According to r2SCAN, trirutile Bi2MgO6 ((001)-plane biaxial strain: +0.5%) has a strain along the (001) plane normal of -0.337 %.

At the PBEsol level, PbSr4S5 [I4/mmm] shows a compression modulus of 55 GPa.

According to LDA, Mo4Al3Pt [Cmm2] has an electronic density of states near the Fermi level (within about 0.2 eV) of 0.680 states/eV per atom.

According to r2SCAN, Ga2BSb3 [Imm2] has a V/N of 24.9 A^3/atom.

At the optB88-vdW level, RbCdSbBr3Cl3 [P1] (remark: doubtful) shows a harmonic average of the effective mass of holes over crystal directions of 3.551 m0.

According to PBEsol, PtZrGe [P21/m] has a crystal density of 11.57 g/cm³, a mean nearest-neighbour (NN) spacing of 2.589 angstrom, a cell parameter a of 4.238 angstrom, a unit-cell parameter b of 3.806 angstrom, a c of 6.534 angstrom and a lattice angle β of the conventional cell of 102.3 degrees.

According to HSE06, CuMoFr2I6 [Fm-3m] (remark: not the ground state) has a maximum atom-resolved spin moment of 2.619 Bohr magnetons.

At the HSE06 level, Mg2AuRh [P4/mmm] (remark: doubtful) shows a mean carrier speed at the Fermi energy of 7.778 10⁵ m/s.

According to HSE06, PbSrF6 [Fm-3m] has a crystal density of 3.779 g/cm³, a mean nearest-neighbour (NN) spacing of 2.107 angstrom, a cell parameter a of 8.956 angstrom and a Pb-site bond length averaged over the 6 nearest neighbours of 2.063 angstrom.

At the HSE12 level, NiBa2SbO6 [Fm-3m] shows an electronic density of states near the Fermi level (within about 0.4 eV) of 0.122 states/eV per atom.

At the HSE06 level, Nb2V3Fe [R-3m] (+3% biaxial strain in the (0001) plane, other dimensions held) (remark: doubtful: the k-mesh, or the interpolation on it, may be too coarse) shows an electronic density of states near the Fermi level (within about 0.2 eV) of 0.462 states/eV per atom.

According to PBEsol, CsRbKP [F-43m] has an effective mass of electrons of 0.16 m0.